Compound; Space group; Functional; ΔEf [eV atom⁻¹]
Co-Ga compound CoGa2; P4/mmm; PET-OMat-S (machine-learned potential); -0.27
Rb2TeBrCl3I2; Cm; PBEsol; -1.21